Q: What does r2SCAN give for Sn on Hf's site next to Ta on Hf's site in monoclinic HfO2 [P21/c]?
A: The lowest energy found relative to the nearest pair (charge +1, 4.54 Å apart) is 0.09 eV.

Q: What does r2SCAN give for the gallium–hydrogen complex (Ga_Si–H_i) in Si?
A: The binding energy (positive if they attract) (Ga_Si(-1) + H_i(+1) → Ga_Si–H_i(0)) is 0.97 eV.

Q: What does r2SCAN with HSE06 band edges give for praseodymium incorporated on the sodium sublattice (Pr_Na) in Na2Te2O5 [No. 15] (on the 8f position with (x, y, z) = (0.17, 0.01, 0.71)) (remark: further charges may be stable; 4f levels left out)?
A: The transition level above valence band (+2/0) is 2.56 eV and the transition level below conduction band (+2/0) is 1.53 eV.

Task: estimate the r2SCAN result for the (33-1) face of hafnium sulfide (Hf2S3) [No. 9] (outermost layer Hf2S3, subsurface Hf2S3).
Answer: mean surface energy 1.10 J/m² and mean tensile surface stress averaged over directions -0.2 N/m

Q: What does r2SCAN+rVV10 give for the (0001) surface of CdI2-type MgI2 [P-3m1] (ending in I over Mg, from the bulk band edges)?
A: The ionization potential is 6.63 eV.

Q: What does r2SCAN give for the (310) face of nickel aluminum chromium sulfide (NiAlCr4S8) [No. 216] (outermost layer NiCrS2 (out of NiAlCr2S4), subsurface half a plane of Cr2S4, AlCrS2 (out of NiAlCr2S4) and Cr2S4)?
A: The filled surface states above valence top is 0.22 eV and the tensile surface stress averaged over directions is 0.3 N/m.

Q: What does r2SCAN give for the (110) face of strontium copper oxide (SrCu2O3) [No. 65] (outermost layer half a plane of Sr, subsurface O)?
A: The filled surface states above valence top is 0.12 eV, the empty surface states below conduction bottom is 0.27 eV and the tensile surface stress averaged over directions is 0.6 N/m.

Q: What does HSE06 give for a hydrogen interstitial (H_i) in strontium indium tantalum oxide (Sr2InTaO6) [No. 12] (remark: further charges may be stable)?
A: The transition level above valence band (+1/-1) is 4.22 eV and the transition level below conduction band (+1/-1) is 1.50 eV.

Q: What does r2SCAN give for the intermetallic MoGa4 (110) surface [No. 229] (outermost layer half a plane of Ga, subsurface MoGa2)?
A: The outer atoms move out from slab middle (Ga) is -1.06 Å.

Task: estimate the r2SCAN+rVV10 with HSE06 band edges result for indium on the silver site (In_Ag) in silver indium aluminum telluride (Ag2InAlTe4) [No. 82] (on the 2a site, fractional coordinates 0, 0, 0).
Answer: unpaired electrons (charge +2) 0.00, unpaired electrons (charge +1) 1 and unpaired electrons (charge 0) 0.00

Task: estimate the r2SCAN result for the (11-2) face of yttrium niobium oxide (Y5Nb2O12) [No. 12] (outermost layer O, subsurface NbO4, O and 2 Y).
Answer: outer atoms move out from slab middle (O) -0.13 Å

Task: estimate the r2SCAN result for the (10-10) face of bismuth scandium oxide (Bi3ScO6) [No. 148] (outermost layer Bi, subsurface Bi, O (out of 3 O), O, 2 O (out of 3 O) and BiO).
Answer: outer atoms move out from slab middle (Bi) -0.30 Å